N_O defect in a-In-Ga-O (In/Ga = 1/5), at an O site originally bonded to Ga at 1.84 Å, Ga at 1.91 Å, Ga at 1.95 Å, Fermi level at the conduction band minimum, against ½N2 and ½O2 by DFT-HSE06 (remark: a learned potential made the glass; not checked against measurements, and a related check on crystals missed; one site in one model) -> formation energy (charge +1) 5.84 eV, formation energy (charge -1) 3.18 eV
interstitial O near the a-Al₂O₃/a-In₃GaZn₂O₈ interface, 2.4 Å into the amorphous In3GaZn2O8 from interface 1, bonded to 2 Ga + 1 O at charge +2, bonded to 2 Ga + 1 Zn at charge -2, Fermi level at the VBM of amorphous In3GaZn2O8, against O2 molecules by HISS (remark: one site in one model; its depth differs with its charge; not checked against measurements) -> formation energy (charge -1) 4.04 eV
CCHCHCC* on Rh(100) by RPBE//rev-vdW-DF2 (remark: the same calculation in rev-vdW-DF2 missed its lab check) -> formation energy (against CH4(g) and H2(g)) 6.85 eV
interstitial H near the interface of HfO2/SiO2 on Si(001), 2.0 Å into the amorphous HfO2 from interface 3, the second interface of SiO2 with HfO2, bonded to 1 O at charge +1, bonded to 2 Hf at charge -1, Fermi level at the VBM of Si, against H2 molecules by DFT-HSE06 (remark: one site in one model; its depth differs with its charge; not checked against measurements) -> formation energy (charge -1) 0.78 eV
Al(CH₃CH(CH₂)CH₃)3F/RuAl(110) (Al/Ru termination) by optB88-vdW//rev-vdW-DF2 (remark: the same calculation in rev-vdW-DF2 missed its lab check) -> formation energy (against Al(s), CH4(g), HF(g) and H2(g)) 3.98 eV
interstitial H near the interface of amorphous Al2O3 on ZnO(11-20), 4.2 Å into the amorphous Al2O3 from interface 2, bonded to 1 O at charge +1, bonded to 1 Al at charge -1, Fermi level at the VBM of ZnO, against H2 molecules by DFT-r2SCAN (remark: one site in one model; includes a wider rearrangement of the stack; not converged with the cell's size; not checked against measurements) -> formation energy (charge +1) -2.71 eV
SiHI2 adsorbed on Si-terminated tetragonal WSi2(112) precovered with 12.9 O per nm², 1.24 nm² cell by rev-vdW-DF2 (remark: this method missed its lab check on clean surfaces; the surface itself rearranges; may include a further rebuilding of the surface) -> formation energy (against HI(g), SiH4(g) and H2(g)) -1.99 eV
H interstitial at the SiO₂/Si₀.₅Ge₀.₅(001) interface (Si₀.₅Ge₀.₅ strained to Si), 1.1 Å into the amorphous SiO2 from interface 2, bonded to 2 Si at charge +1, bonded to 1 Si at charge -1, Fermi level at the VBM of Si0.5Ge0.5, against H2 molecules by HISS (remark: one site in one model; its depth differs with its charge; not checked against measurements) -> formation energy (charge +1) 0.85 eV
In_Hf defect near the interface between amorphous HfO₂ and the amorphous InGa₃Zn₂O₈ beneath it, 2.2 Å into the amorphous HfO2 from interface 2, at a site bonded to 6 O, Fermi level at the VBM of amorphous InGa3Zn2O8, against tetragonal In and hcp Hf by DFT-r2SCAN (remark: one site in one model; not checked against measurements) -> formation energy (charge 0) 7.43 eV, formation energy (charge -1) 7.61 eV
ring fragment cyclo[C(CH₂)CCHCHCH] on Al-terminated D0_23-ZrAl₃(110) by RPBE//rev-vdW-DF2 (remark: the same calculation in rev-vdW-DF2 missed its lab check) -> formation energy (against CH4(g) and H2(g)) 8.19 eV
CH₂CHCC adsorbed on the Si/Ti-terminated Ti₅Si₃(0001) surface by RPBE//rev-vdW-DF2 (remark: the same calculation in rev-vdW-DF2 missed its lab check; the program warned about an electronic state) -> formation energy (against CH4(g) and H2(g)) 4.58 eV
Ru(CH3C(CH)CHC(CH2)CH3) adsorbed on Ru(10-15) precovered with 13.3 O per nm², 1.35 nm² cell by optB88-vdW//rev-vdW-DF2 (remark: the same calculation in rev-vdW-DF2 missed its lab check on clean surfaces; the layer rearranges into a higher form than its reference, and a lower one may exist; the search may have missed a lower arrangement of the layer) -> formation energy (against Ru(s), CH4(g) and H2(g)) 6.72 eV
O interstitial near the interface of SiO₂ on the (0001) and (000-1) faces of 4H-SiC, model 3, 5.6 Å into the 4H-SiC from interface 1, the Si face, (0001), of 4H-SiC against SiO2, bonded to 1 C + 2 Si at charge +2, bonded to 4 Si at charge -2, Fermi level at the VBM of 4H-SiC, against O2 molecules by DFT-r2SCAN (remark: one site in one model; its depth differs with its charge; not checked against measurements) -> formation energy (charge +2) 1.41 eV, formation energy (charge +1) 0.92 eV, formation energy (charge -2) 5.31 eV
near-interfacial O_i defect in the SiO₂-on-Si(001) structure (model #3), 6.7 Å into the Si from interface 2, bonded to 2 Si at charge 0, Fermi level at the VBM of Si, against O2 molecules by HISS (remark: one site in one model; not converged with the cell's size; not checked against measurements) -> formation energy (charge 0) -3.02 eV
SiH₃SiHSiH₃ on the Ni-terminated (100) surface of δ-Ni₂Si (axes b < a < c) bearing 13.4 Si atoms per nm², 1.05 nm² cell by RPBE//rev-vdW-DF2 (remark: the same calculation in rev-vdW-DF2 missed its lab check on clean surfaces; the surface itself rearranges) -> formation energy (against SiH4(g) and H2(g)) -0.34 eV
SiH₃ on the Co/Si-terminated (100) facet of CoSi after preadsorption of 1.9 Cp rings per nm², 1.56 nm² cell by RPBE//rev-vdW-DF2 (remark: the same calculation in rev-vdW-DF2 missed its lab check on clean surfaces) -> formation energy (against SiH4(g) and H2(g)) -0.67 eV
F interstitial in amorphous In-Ga-Zn-O (In:Ga:Zn = 3:1:1), at a site where it rests at charge -1 as a fluoride ion, with F bonded to In at 2.11 Å, In at 2.24 Å, Fermi level at the conduction band minimum, against ½F2 by HISS (remark: a learned potential made the glass; not checked against measurements; one site in one model) -> formation energy (charge -1) -3.66 eV
SiH₂CH₃* on Si-terminated C54-TiSi₂(111) with 3.7 preadsorbed N(CH₃)₂* per nm², 1.36 nm² cell by optB88-vdW//rev-vdW-DF2 (remark: the same calculation in rev-vdW-DF2 missed its lab check on clean surfaces) -> formation energy (against CH4(g), SiH4(g) and H2(g)) 0.19 eV, change in adsorption energy from the clean surface (positive if weaker) 0.43 eV
CH₂OH(ad) on a Mo(321) slab preloaded with 1.8 acac ligands per nm², 1.67 nm² cell, acac: acetylacetonate by optB88-vdW//rev-vdW-DF2 (remark: the same calculation in rev-vdW-DF2 missed its lab check on clean surfaces; the layer has a lower arrangement that the search missed) -> formation energy (against CH4(g), H2O(g) and H2(g)) 0.35 eV
interstitial oxygen close to the interface of o-Hf₀.₅Zr₀.₅O₂(100) with amorphous Al₂O₃, 0.6 Å into the orthorhombic Hf0.5Zr0.5O2 from interface 1, bonded to 1 Hf + 1 O + 1 Zr at charge 0, bonded to 2 Al + 1 Hf + 1 Zr at charge -2, Fermi level at the VBM of orthorhombic Hf0.5Zr0.5O2, against O2 molecules by DFT-HSE06 (remark: one site in one model; not checked against measurements) -> formation energy (charge 0) 1.11 eV
SiH₂F adsorbed on the Co/Si-terminated CoSi₂(110) surface by r²SCAN+rVV10//rev-vdW-DF2 (remark: the same calculation in rev-vdW-DF2 missed its lab check) -> formation energy (against HF(g), SiH4(g) and H2(g)) -2.43 eV
CH₃N(CH₃)CH₂CHN(CH₃)CH₃ adsorbate on NiAl(100), Al-terminated by RPBE//rev-vdW-DF2 (remark: the same calculation in rev-vdW-DF2 missed its lab check) -> formation energy (against CH4(g), NH3(g) and H2(g)) 6.90 eV
atomic Ni adsorbed on Si-terminated NiSi2(111) precovered with 5.2 Cl per nm², 1.15 nm² cell by optB88-vdW//rev-vdW-DF2 (remark: the same calculation in rev-vdW-DF2 missed its lab check on clean surfaces) -> formation energy (against Ni(s)) -0.44 eV, change in adsorption energy from the clean surface (positive if weaker) -0.21 eV
CH₃N(CH₃)NH* on Pt(111) by optB88-vdW//rev-vdW-DF2 (remark: the same calculation in rev-vdW-DF2 missed its lab check) -> formation energy (against CH4(g), NH3(g) and H2(g)) 2.11 eV